compound, theory, remark, "dTS(Nb-N), breaking bond [Å]", net charge on the adsorbate at the saddle point (Bader partitioning) [e], ΔZPE‡ (forward) [eV]
reaction Nb(CH3NCH2)(N(CH3)2)* → Nb(N(CH3)2)* + CH3NCH2* on Si-terminated NbSi2(10-12), rev-vdW-DF2, the saddle has no imaginary mode on a rigid slab, 3.40, -0.24, -0.06